Compound	Space group	Case	Theory	Result
hexagonal Ni2CuSn	#194	-	r2SCAN	mean density of states in a window of roughly ±0.2 eV centred on EF 0.610 states/eV per atom
tetragonal MgScSe2	#123	-	HSE06	mean density of states in a window of roughly ±0.2 eV centred on EF 0.331 states/eV per atom; average Fermi velocity 7.166 10⁵ m/s
cubic Pd3In	#221	-	PBEsol	mean density of states in a window of roughly ±0.2 eV centred on EF 0.826 states/eV per atom; average Fermi velocity 3.515 10⁵ m/s
tetragonal ScRh2PtB	#123	on the lattice of ScRh2NiB	MS0	mean density of states in a window of roughly ±0.2 eV centred on EF 0.076 states/eV per atom
orthorhombic Sr3In2SnGe	#44	on the lattice of Sr3Al2SnGe	r2SCAN	mean density of states in a window of roughly ±0.2 eV centred on EF 0.267 states/eV per atom
trigonal Ti2CCl2	#164	-	r2SCAN+SOC	mean density of states in a window of roughly ±0.2 eV centred on EF 0.317 states/eV per atom
TaW3Mo4	Pmm2	-	r2SCAN+D3(BJ)-ATM	mean density of states in a window of roughly ±0.2 eV centred on EF 0.440 states/eV per atom
hexagonal MgZn6In	#187	-	r2SCAN+rVV10	mean density of states in a window of roughly ±0.2 eV centred on EF 0.305 states/eV per atom
hexagonal AuZn2Al6	#189	-	r2SCAN	mean density of states in a window of roughly ±0.2 eV centred on EF 0.248 states/eV per atom
PtCuAl2	Fm-3m	-	BLYP	mean density of states in a window of roughly ±0.2 eV centred on EF 0.216 states/eV per atom; average Fermi velocity 11.87 10⁵ m/s
rhombohedral NiSnTe2	#166	-	PBEsol	mean density of states in a window of roughly ±0.2 eV centred on EF 0.651 states/eV per atom; average Fermi velocity 6.937 10⁵ m/s; Voigt–Reuss–Hill shear modulus 29.76 GPa; aggregate Young's modulus Y (VRH) 78.51 GPa; C11 114.1 GPa; C12 41.58 GPa
cubic Sr2ScAlO6	#225	-	HISS	mean density of states in a window of roughly ±0.2 eV centred on EF 0.485 states/eV per atom